Simulation summary

| compound | case | functional | remark | shortest non-bonded adsorbate As to surface H distance [Å] | largest Δd(As-H) on adsorption [Å] |
|---|---|---|---|---|---|
| AsH3 adsorbed on GaN(0001) with OH on 3/4 of the top Ga atoms and H2O on the remaining 1/4 | undissociated, 0.95 molecules/nm² | r2SCAN+rVV10 | the slab has an unscreened polarization field; the surface is metastable, as it has a lower form | 2.85 | 0.003 |